Calculated properties

crystal  symmetry  functional  ρ (I ∥ a) at 300 K [μΩ·cm]  c-axis resistivity at 300 K [μΩ·cm]
tetragonal Co4Ga  No. 87  DFT-PBEsol  7.5  7.7